DD-PBE0 gives a neutral Si vacancy (V(Si)) (site 2 of 2) in Mn2Sr2BaSi4O14 in C2 (periodic cell with 46 atoms) (remark: doubtful) a calculated widest gap near the Fermi level of 3.026 eV, a calculated gap between filled and empty levels of 3.026 eV, a net spin moment of the cell of 12 μB and a largest spin moment on one atom of 3.465 μB. MS1 predicts that InCuMg2S4 in I-42m has a calculated widest gap near the Fermi level of 1.523 eV and a calculated gap between filled and empty levels of 1.523 eV. AK13 predicts that a neutral F vacancy (V(F)) in BiPbO2F in P2_1/m (periodic cell with 30 atoms) has a calculated widest gap near the Fermi level of 1.757 eV and a calculated gap between filled and empty levels of 1.136 eV. HSE gives a neutral Sn vacancy (V(Sn)) (site 2 of 3) in Sn3Pb3SSe5 in P3m1 (periodic cell with 36 atoms) a calculated widest gap near the Fermi level of 0.374 eV.